r2SCAN+U run on Na2NiF5 (P4/m, No. 83) finished: ρ = 2.99 g/cm³, ΔE vs. competing phases = 81 meV per atom
r2SCAN+rVV10 run on Mg(IO3)2 (P3) finished: ρ = 4.97 g/cm³, ΔE vs. competing phases = 18 meV per atom, E_coh per atom = 3.44 eV per atom
r2SCAN+rVV10 run on NaSH (P4mm, No. 99) finished: ρ = 1.45 g/cm³, ΔE vs. competing phases = 94 meV per atom, E_coh per atom = 2.91 eV per atom; vs experiment: NaSH (R-3m): density 1.79 g/cm³ (298 K)
r2SCAN meta-GGA run on ScNb2B4C (R-3m, No. 166) finished: ρ = 5.96 g/cm³, E_coh per atom = 7.00 eV per atom, electronic density of states at the Fermi level N(EF) = 0.275 per eV per atom
r2SCAN meta-GGA run on ZnTiN2 (I-42d, No. 122) finished: ρ = 4.91 g/cm³, ΔE vs. competing phases = 11 meV per atom, E_coh per atom = 4.99 eV per atom
r2SCAN+rVV10 run on Ca3InN (Pm-3m) finished: ρ = 3.50 g/cm³, ΔE vs. competing phases = 50 meV per atom, E_coh per atom = 3.62 eV per atom, electronic density of states at the Fermi level N(EF) = 0.57 per eV per atom
DFT (PBEsol) run on ZrPtP (Pnma, No. 62) finished: ρ = 11.18 g/cm³, electronic density of states at the Fermi level N(EF) = 0.40 per eV per atom
r2SCAN meta-GGA run on LaH3 (P6_3cm, No. 185) finished: ρ = 4.82 g/cm³, ΔE vs. competing phases = -35 meV per atom; vs experiment: LaH3 (fcc, Fm-3m): density 5.28 g/cm³
r2SCAN meta-GGA run on Lu3NiGa3Ge2 (P-62m, No. 189) finished: ρ = 9.58 g/cm³, ΔE vs. competing phases = -9 meV per atom, E_coh per atom = 4.49 eV per atom, electronic density of states at the Fermi level N(EF) = 0.41 per eV per atom
rev-vdW-DF2 run on alpha-GeSe finished: ρ = 5.39 g/cm³, ΔE vs. competing phases = 9 meV per atom; vs experiment: density 5.6 g/cm³
r2SCAN meta-GGA run on Sr3Ge2N2 (P2_1/m, No. 11) finished: ρ = 4.63 g/cm³, ΔE vs. competing phases = -10 meV per atom, E_coh per atom = 4.06 eV per atom, electronic density of states at the Fermi level N(EF) = 0.15 per eV per atom
r2SCAN+rVV10 run on WOCl4 (I4, No. 79) finished: ρ = 4.09 g/cm³, ΔE vs. competing phases = -37 meV per atom, E_coh per atom = 4.19 eV per atom; vs experiment: density 3.971 g/cm³ (tetragonal, X-ray density)
r2SCAN meta-GGA run on YAg2In (Fm-3m) finished: ρ = 8.29 g/cm³, ΔE vs. competing phases = -25 meV per atom, E_coh per atom = 3.47 eV per atom, electronic density of states at the Fermi level N(EF) = 0.34 per eV per atom
r2SCAN meta-GGA run on Li2BaSnS4 (I-42m, No. 121) finished: ρ = 3.45 g/cm³, ΔE vs. competing phases = -38 meV per atom, E_coh per atom = 3.99 eV per atom; vs experiment: density 3.52 g/cm³ (tetragonal, calculated from X-ray cell)
r2SCAN+rVV10 run on CdIn2Te4 (I4/m, No. 87) finished: ρ = 5.81 g/cm³, ΔE vs. competing phases = 100 meV per atom, E_coh per atom = 2.75 eV per atom; vs experiment: CdIn2Te4 (defect chalcopyrite, I-4): density 5.9 g/cm³
r2SCAN meta-GGA run on AcPt3 (Pm-3m, No. 221) finished: ρ = 16.97 g/cm³, ΔE vs. competing phases = 249 meV per atom, E_coh per atom = 5.89 eV per atom, electronic density of states at the Fermi level N(EF) = 0.57 per eV per atom